{"formula": "alpha-cristobalite SiO2 (101) surface carrying 4.9 × 10¹⁴ single silanols/cm²", "case": "band of the antisymmetric Si-O stretch of O bonded to Mg and two Si (mixed with the bend of OH bonded to Si; 2 modes per cell) at the reacting site before the step Mg-O-H* + Hf(NMe2)4 → Mg-O-Hf(NMe2)3* + HNMe2 (earlier: MgCp2 binds at O-H and loses Cp as CpH, then H2O replaces the grafted group's Cp with OH, releasing CpH), 1.6 nm² supercell", "xc": "rev-vdW-DF2", "remark": "not checked against measurements; other bonds also changed, which the equation doesn't show", "IR intensity per cell with the field normal to the surface [km/mol]": 30}